Computed values

crystal & space group & system & theory & remark & result \\
\hline
tetragonal Mn$_{3}$Al$_{5}$ (112) surface & I4/mmm & - & r²SCAN & - & surface energy 1.52 J/m2 \\
tetragonal MnInAl$_{2}$ & I4/mmm & - & r²SCAN & - & largest atomic moment 3.64 μB; magnetisation 0.00 T; size of the spin polarisation at Fermi level 0.00 %; lead of parallel spins over the best other order -72 meV per magnetic atom \\
Fe2CoNi & P4/mmm & (110) surface & r²SCAN & - & work function 4.80 eV \\
monoclinic GaTi$_{2}$TaO$_{8}$ (20$\bar{1}$) surface & P2/c & - & r²SCAN & - & surface energy 1.29 J/m2 \\
orthorhombic MgGa$_{2}$SnO$_{6}$ & Pna2$_{1}$ & - & r²SCAN & - & volume 11.1 Å³/atom \\
LaYIrO5 & C2/m & - & r²SCAN & - & formation energy -2.67 eV/atom \\
orthorhombic TlBaF$_{5}$ & Pnma & - & G0W0 with the Bethe-Salpeter equation (from r²SCAN) & - & theoretical optical gap by G0W0 and the Bethe-Salpeter equation 4.90 eV; energy of the lowest direct exciton by G0W0 and the Bethe-Salpeter equation 4.90 eV; theoretical binding energy of the exciton that the optical gap counts 0.92 eV \\
tetragonal AcS$_{2}$ & P4bm & - & r²SCAN & - & formation energy -2.17 eV/atom \\
trigonal Ru$_{7}$C & P3m1 & - & r²SCAN & - & formation energy 0.06 eV/atom \\
tetragonal Co$_{4}$Zn$_{5}$ & I4/mmm & - & r²SCAN & - & density 8.36 g/cm³; energy above competing phases 83 meV/atom; cohesive energy 2.90 eV/atom; states at Fermi level 0.47 per eV per atom \\
triclinic ZnGeF$_{4}$ & P$\bar{1}$ & - & r²SCAN & - & magnetic moment 0.00 μB/atom \\
rhombohedral KBa$_{3}$Ir$_{2}$NbO$_{12}$ & R3m & - & r²SCAN & the magnetic order is undecided & largest atomic moment 0.96 μB; magnetisation 0.00 T \\